DFT results

Within PBE, HfTaNbN3 (space group Imm2) (+3.6% uniaxial strain along [001]) is found to have a distance from N to its farthest first-shell neighbor of 2.456 angstrom and a mean transverse strain ε_trans of -0.971 %.